HSE06 on r²SCAN geometries predicts that an In atom (bonded to 4 O; to 5 O without the defect; 2.24 Å from the defect) at an O vacancy (charge 0; the missing O was bonded to 2 In and 1 Ga; nearest metals In at 1.6 Å, Ga at 1.7 Å, In at 2.2 Å, In at 3.1 Å and Zn at 3.5 Å) in amorphous oxide with a metal composition of In:Ga:Zn = 3:1:1 (remark: such values missed their lab check, which had only other elements; a learned potential made the glass) has a ¹¹⁵In nuclear quadrupole coupling constant (C_Q) of 297 MHz.
r²SCAN predicts that Cl_i diffusion in Nb4N3 (I4/mmm, #139) (on the way Cl takes a site of N and pushes that atom out, at the highest saddle for diffusion in three dimensions, Cl next to 4 Nb and 2 N, host Nb/N displaced off the lattice sites) has a Bader charge on Cl of -0.93 e and a Bader atomic volume of chlorine of 14.2 Å3.
PBEsol on r²SCAN geometries gives the point defect Sb_i in TiSi2 (Cmcm, #63) (remark: not checked against measurements; it pushes an atom of Si off its site) a dissolution energy of Sb, referenced to bulk Sb of 6.15 eV.
RPBE on rescaled rev-vdW-DF2 geometries predicts that Zr substituting for one Al atom at a depth of 2.1 Å in Al/Co-terminated CoAl(110) (remark: the same calculation in rev-vdW-DF2 missed its lab check on pure metals) has a formation energy of substitutional Zr on the Al site (referenced to the elemental solids) of 0.60 eV and an impurity segregation energy, E(this site) − E(same site type 4.1 Å deep) of -0.27 eV.
r²SCAN predicts that GaP (F-43m) with Se on 6.25% of the P sites (1.5×10²¹ cm⁻³) (periodic array of neutral dopants, at the undoped r2SCAN lattice, no spin-orbit coupling) (remark: the same calculation in HSE06 missed its lab check; the sampled k-points may miss some valleys) has a Fermi energy measured from the top of the valence band of 2.170 eV, an electron optical effective mass of 0.402 m0 and an intraband plasma frequency of 2.30 eV.
one-shot HSE06 on r²SCAN+rVV10 orbitals and geometries predicts that a slab model of the orthorhombic Pca21 ZrO2 (111) surface (free-standing, 6 cation layers) (P along c, 1 × (+OH⁻ positive face, +H⁺ negative face), 2 Gd-for-Zr substitution and 1 V_O per 46 Å² surface cell, dopants in the first cation layer at the P-head face) (remark: not checked against measurements; includes a lasting rearrangement of the host) has an energy of solution of bixbyite Gd2O3 with formation of monoclinic ZrO2 of -0.935 eV per Gd.
a mean-field microkinetic model on RPBE//rev-vdW-DF2 (worse than guessing on published processes) predicts that thermal ALD of Mo on Mo(111) using Cp2MoH2 followed by O2 (doses: 10 Pa for 2 s then 100 Pa for 10 s, with 5 s purges) (remark: this model missed its lab check; the growth of metal is probably false, as such processes give oxides; the precursor already loosens a ligand as it lands; the model has no sink for the precursor's carbon, so any that stays limits growth; saturation is unsure, as dense layers rebuild the surface; etching; that may be false, as this functional puts deposition too far uphill; etching may be this functional's error) has a net Mo deposition per ALD cycle at 400 °C of -0.81 atoms/nm².
r²SCAN predicts that Si on Hf's site near the interface of Hf0.5Zr0.5O2/SiO2 on Si(001) (0.9 Å into the amorphous Hf0.5Zr0.5O2 from interface 2, the first interface of SiO2 with Hf0.5Zr0.5O2, at a site bonded to 6 O, Fermi level at the VBM of Si, against Si and hcp Hf) (remark: one site in one model; not converged with the cell's size; not checked against measurements) has a formation energy (q = 0) of 2.44 eV.
PBEsol predicts that AlN:Zn,O (layered hexagonal, planarity enforced, Zn = 4.17% of cations, O = 4.17% of anions) (no applied stress, one SQS realization with cell contents Al46Zn2N46O2) (remark: not checked against measurements) has an energy referenced to the wurtzite polymorph of 189.2 meV per formula unit.
r²SCAN+rVV10 on rev-vdW-DF2 geometries gives an ordered monolayer of the alkene C8H8 (C-H* + R-CH=CH2 → C-CH2CH2R*, R = phenyl) on H-saturated diamond(111) with a single H bonded to each surface C atom (remark: this kind of calculation missed its lab check) a molecular areal density of lowest energy per molecule (candidates 3.65, 4.56 and 5.21) of 4.56 molecules/nm².
PBEsol predicts that In_Al at the 60° 1/2⟨110⟩ dislocation in Al (Fm-3m, #225) (dislocation with b = 1/2⟨110⟩ lying along ⟨110⟩ in the (111) slip plane, defect–image distance 8.5 Å along the line) has a dNN(In) at the dislocation core of 2.84 Å, a Loewdin partial charge of the indium atom at the dislocation core of -0.06 e, a separation between the most favourable binding site and the centre of the dislocation core of 2.9 Å and a ΔV/V (Voronoi) of its most favorable site in the clean core of 8.2 %.
DD-PBE0 on HSE06 geometries gives the Cl_O–Si_Al center in alpha-Al2O3 (charge +1, spin 1/2, about C1 symmetry, nucleus: O with 1 Si at 1.68 Å and 3 Al at 1.88 to 2.12 Å, 1.68 Å from the atom with the most spin) (remark: this charge is never the stable one) a ¹⁷O isotropic hyperfine coupling constant of -93.1 MHz, a ¹⁷O anisotropic HFCC A_aniso (A∥ = A_iso + 2A_aniso) of -8.65 MHz, a CQ(¹⁷O) of -2.84 MHz and a ∫(ρ↑ − ρ↓) dV over the atom's Voronoi cell of 0.055 electrons.
rev-vdW-DF2 predicts that SiH2CH3 adsorbed on Si-terminated CoSi2(111) precovered with 2.7 Me-amd per nm² (1.49 nm² cell, Me-amd: N,N'-dimethylacetamidinate) (remark: an adsorbed state may be short-lived; the layer has a lower arrangement that the search missed) has a minimum bond length from adsorbed-species silicon to surface cobalt of 2.32 Å, a shortest adsorbate-surface Si-Si bond length of 2.79 Å, a C-H bond length of the adsorbed species of 1.10 Å, a C-Si bond length of the adsorbed species of 1.92 Å and a Si-H bond length of the adsorbed species of 1.52 Å.
r²SCAN+rVV10//rev-vdW-DF2 predicts that solid C6H18AsCl2NSi2 (SMILES C[Si](C)(C)N([As](Cl)Cl)[Si](C)(C)C) (molecular solid crystallizing in P-1, primitive cell containing 2 formula units) (remark: the same calculation in rev-vdW-DF2 missed its lab check on differences between like compounds) has an E_sub (no ZPE or thermal corrections) of 94.1 kJ/mol and a ΔH_sub(298 K) of 90.5 kJ/mol.
rev-vdW-DF2 gives a bilayer of WSiGeN4 (N-Si-N-W-N-Ge-N from the bottom) in AbBcBbA CbBaBbC stacking (registry given bottom first, anions in caps) (remark: not checked against measurements) an E_rel (reference: AbBcBbA BaAcAaB stacking) of 39.92 meV per unit cell, a distance from the top atomic plane of the lower layer to the bottom atomic plane of the upper layer of 3.074 Å, an electrostatic potential offset between vacuum plateaus (top minus bottom) of -985.3 mV, a rigid-layer shear (C) mode frequency of 7.8 1/cm and an interlayer breathing mode frequency in the rigid-layer approximation of 23.1 1/cm.
HISS predicts that O vacancy with added H near the amorphous Al2O3/amorphous SiO2 interface (2.6 Å deep in a-Al2O3, measured from interface 1) (remark: one site in one model; includes a wider rearrangement of the stack; a lower structure may be missing; the passivant doesn't stay bonded at the defect; not checked against measurements) has a detachment energy of hydrogen as a free atom, with the charge state staying at +2 of 0.19 eV.
ωB97M-V/C-PCM//B3LYP-D4 gives aqueous OH⁻ attack on the Si-H bond of the H-rich nitride or polysilazane model cluster SiH2(NH2)-H (3 additional explicit H₂O, etchant at 1 mol L⁻¹, associative reaction path) (remark: this method missed its lab check) a Gibbs energy change ΔG for forming the prereaction complex from the separated reactants at 25 °C of 33.3 kJ/mol, a ΔG of TS1 for Si-O bond formation at 25 °C with respect to the separate reactants of 44.4 kJ/mol, a Gibbs energy change from the separated reactants to the first intermediate (adduct) at 25 °C of 17.7 kJ/mol, a G(TS2) − G(separated reactants) for H transfer at 25 °C of 34.4 kJ/mol, a ΔG(IM2) relative to isolated reactants (adduct, T = 25 °C) of 12.3 kJ/mol and a G_rel of the 3rd TS (Si-O bond-forming step, T = 25 °C, zero at separated reactants) of 42.3 kJ/mol.
r²SCAN gives the B_Si–N_O center in alpha-quartz SiO2 (lowest-energy configuration for each charge state) (remark: the supercell may bias an open shell's anisotropy; not checked against measurements) a change in formation energy per unit tensile biaxial strain in the (001) plane for charge state -1 with the Fermi level at the valence band maximum of 26 meV/%, a strain derivative of the defect formation energy for uniaxial stress along [100] (tensile strain positive), charge state -1, EF at the VBM, minimum over defect orientations of -6 meV/% and a max. dE_f/dε over orientations (uniaxial stress ∥ [100], tensile ε > 0, q = -1, EF = E_VBM) of 28 meV/%.
PBE0-D3(BJ)/SMD//B3LYP-D4 with no outer waters predicts that the aqueous conversion of [TaO(C5H7O2)2(OH)] (distorted octahedral, singlet, ligand bound by 4 carbonyl O) to [Ta(C5H7O2)2(OH)3] (capped octahedral, singlet, ligand bound by 4 carbonyl O) (balanced by liquid water; ligand, in any protonation state: acetylacetonate) (remark: not checked against measurements) has a ΔG°(25 °C) of 27.8 kJ/mol.
HSE06 on r²SCAN geometries predicts that an O atom (bonded to 3 In at 2.05 to 2.06 Å) in amorphous oxide with a metal composition of In:Ga:Zn = 4:1:1 (undefected host, quenched structure no. 5) (remark: such values missed their lab check; a learned potential made the glass) has a C_Q(¹⁷O) of 5.56 MHz.
r²SCAN with HSE06 band edges gives Gd on Al's site in luzonite Ga3AlAs4 (P-43m) (an ordered alloy, with the pure elements as reservoirs) (remark: the guest's 4f shell is frozen; not checked against measurements) a formation energy with the Fermi level at midgap of 0.10 eV and a favored charge state for the Fermi level at the gap center of 0.00 e.
RPBE ΔSCF on r²SCAN+rVV10 geometries gives a surface Ru atom (bonded to 9 Ru, and to O of the adsorbate; 0.1 Å above the adsorbate-free surface's top heavy atom; one of 3 alike) beside intact adsorbed Hf(OiPr)4 on bare Ru(0001) (coverage 0.63 per nm²) (remark: its lab check passed, but had no case like this) an EB(Ru 3d5/2) (EF = 0, calibrated to one experimental line) of 279.84 eV and a Ru 3d5/2 relative binding energy (substrate line set to zero) of -0.15 eV.
PBEsol gives a free-standing (111) slab, 1.13 nm thick, of Pt (Fm-3m, #225) (5-atomic-layer slab, ordered H adsorption on the top side at a coverage of 7.5 × 10¹⁴ atoms/cm²) (remark: not checked against measurements) an E_ads per H atom (vs. ½ H2, negative = exothermic, ZPE excluded) of -0.65 eV.
r²SCAN+rVV10 on r²SCAN geometries gives an extra Ni atom in amorphous Si4O5N2 (charge +2, Fermi level at mid-gap, mean over cells' lowest sites) (remark: not checked against measurements; a learned potential made the glass) a heat of solution relative to bulk Ni of 3.52 eV and a solution energy referenced to the isolated Ni atom of -1.33 eV.